Computed values

r²SCAN predicts that Ba3SiO (R-3c, #167) has a magnetic moment of 0.00 μB/atom.
Boltzmann equation in r2SCAN gives Ni4Ta2O9 (P-3c1, #165) (temperature: 300) a mean fractional phonon linewidth at T = 300 K from r²SCAN Boltzmann transport calculations of 2.12 % and a ratio of coherence conductivity κc to total lattice thermal conductivity κL at 300 K (BTE with the r2SCAN functional) of 5.36 %.
Boltzmann equation in the hybrid HSE06 predicts that Sr2CaHf2Ta2O12 (P1) (temperature: 300) has an orientationally averaged κph at T = 300 K from the BTE with HSE06 force constants of 2.47 W/m-K, a min. principal κL (300 K, BTE, HSE06) of 2.11 W/m-K, a ratio of maximum to minimum directional lattice thermal conductivity at 300 K from the Boltzmann transport equation with HSE06 of 1.30, a mean relative phonon linewidth at 300 K (HSE06) of 3.4 % and a κC/(κP + κC) at 300 K (phonon BTE, HSE06) of 28.04 %.
r2SCAN+rVV10 gives MgGe2As2Se2 (R-3m) a mean atomic volume of 23.9 Å3/atom.
r2SCAN, of the electrons alone, at long wavelengths gives boron sulfide (B2S3) (Cc, #9) a refractive index anisotropy (Δn) of 0.073 and a refractive index of 2.583.
r²SCAN gives ZrMnCo2As2 (I-42d, #122) a mean atomic volume of 15.5 Å3/atom.
GGA-PBEsol predicts that a (130)-oriented Cu3TeSe2 surface (Imm2, #44) has a surface energy γ of 0.44 J m-2.
HSEsol predicts that OsAl2 (Fddd, #70) has a theoretical band gap of 1.07 eV.
HSE06, on the structure from r2SCAN+U predicts that SrFe2O4 (Pnma, #62) has an ε∞ of 5.09.
r²SCAN predicts that LaPd4Au (F-43m, #216) has a bulk elastic modulus of 134 GPa.
r²SCAN predicts that LaBi3Ge3Se3S9 (R3c, #161) (temperature: 300) has a κL along the highest-κ direction at 300 K (r2SCAN, BTE) of 0.45 W/m-K, a direction-averaged phonon thermal conductivity of the isotopically pure crystal at 300 K from the Boltzmann transport equation with r2SCAN of 0.44 W/m-K, a Γ_4ph/Γ_total of heat-carrying phonons at 300 K (r2SCAN, BTE) of 14.1 %, a phonon mean free path at 50% cumulative lattice thermal conductivity at 300 K (BTE, r2SCAN) of 24.4 nm, a r2SCAN phonon thermal conductivity in the a direction at 300 K from Boltzmann transport theory of 0.45 W/m-K and a r2SCAN lattice thermal conductivity κL in the b direction at 300 K from the phonon Boltzmann equation of 0.45 W/m-K.
isotropic Eliashberg theory in r2SCAN gives Nb4CoSi (P4/mcc) (spin-orbit: if heavy) a superconducting critical temperature Tc (isotropic Migdal–Eliashberg, r2SCAN, with any spin–orbit coupling correction) of 6.2 K.